DFT results

the reaction TiF4(g) + 4 SiH3N(CH3)2(g) → TiSi2(s) + 4 CH3NCH2(g) + 2 SiF2(g) + 8 H2(g) was studied in CCSD(T) with measured sublimation enthalpies and rev-vdW-DF2's formation energy of the solid, where its reaction enthalpy ΔH at T = 298 K equals 6.10 eV.
a system of two uncharged Xe atoms in free space (lowest state found, referenced to the free atoms) was studied in scalar-relativistic MP2 (remark: the same calculation in r2SCAN missed its lab check on noble gases' repulsion below 80 eV), where its energy relative to the separated atoms at R = 3.75 Å equals 0.037 eV and its energy relative to the separated atoms at R = 4 Å equals -0.007 eV.